At the DFT (LDA) level, Sn6B3O9Br2Cl (R3) shows a calculated electronic band gap of 2.54 eV.
According to PET-OMat-S (machine-learned potential), Ir4CuGa3 (I4/mmm, no. 139) (remark: without LO-TO splitting) has a highest Γ-point phonon frequency of 241 cm-1.
According to LDA (VWN), the (1 1 1) surface plane of Mg2C (Fm-3m, no. 225) (15.7 Å thick) (remark: doubtful: it includes the strain energy of another functional's geometry) has a specific surface energy of 1.06 J/m².
According to DFT-PBEsol, iron on the tin site in BaAg2SnSe3Te (P1, no. 1) (1 of 4 replaced) (remark: doubtful: the moment doesn't fit the electron count, so bands are partly filled on this k-mesh) has a total magnetic moment per cell of 4.499 μB and a maximum local spin moment of 3.299 μB.
At the DFT-HSE06 level, nitrogen on the oxygen site in Hf2Zr2C3O (R-3m, no. 166) (1 of 4 replaced) shows a D(E) averaged from about 0.4 eV below to about 0.4 eV above EF of 0.232 states/eV per atom.
According to PBEsol0, Cd8Se3STe4 (Pm) (remark: doubtful: it includes the strain energy of another functional's geometry) has an energy relative to the composition-weighted average of Cd2SeTe and Cd2STe in their R3m forms of 0.535 meV/atom.
At the SG4 level, TiNb2Si3Ge3 (C2) shows a D(E) averaged from about 0.4 eV below to about 0.4 eV above EF of 0.302 states/eV per atom and an energy relative to the composition-weighted average of TiNb2Ge6 and TiNb2Si6 in their C222 forms of 20.27 meV/atom.
At the SCAN level, the (11-20) surface of Mg2SeTe (R-3m) (10.0 Å film) (remark: doubtful: it includes the strain energy of another functional's geometry) shows a specific surface energy of 0.66 J/m².
At the DFT-r2SCAN level, Hf substituting for Ti in CuTi2Te4 (I41/amd) (1 in 8) shows an energy of substitution of -0.35 eV.
According to rev-vdW-DF2, an ultrathin sheet of 1T-TaS2 (thickness of 3 layers) has a D(E) averaged from about 0.2 eV below to about 0.2 eV above EF of 0.517 states/eV per atom.
According to N12-SX, the (1 0 0) surface plane of Cs2CdAsH (P21/m, no. 11) (14.5 Å thick) has a calculated electronic band gap of 1.22 eV.
According to r2SCAN-L, the (1 1 0) surface plane of VIr3In2 (P4/mmm, no. 123) (8.2 Å thick) has a D(E) averaged from about 0.2 eV below to about 0.2 eV above EF of 0.701 states/eV per atom.
According to DFT-PBEsol, Cd substituting for Al in Ti2TaAlC2 (P-3m1) (25% Cd) has a D(E) averaged from about 0.4 eV below to about 0.4 eV above EF of 0.372 states/eV per atom.
At the DFT-r2SCAN level, the (1 1 0) surface plane of La2AuGe (P4/mmm, no. 123) (5.1 Å thick) shows a D(E) averaged from about 0.2 eV below to about 0.2 eV above EF of 0.982 states/eV per atom.
At the DFT-PBEsol level, the (11-20) surface plane of YbZnSn (P63mc, no. 186) (9.2 Å thick) shows a specific surface energy of 1.12 J/m².
At the N12 level, the (0 1 0) surface plane of HfNbNiSi2 (C2/m, no. 12) (5.7 Å thick) (remark: doubtful: it includes the strain energy of another functional's geometry) shows a specific surface energy of 2.90 J/m².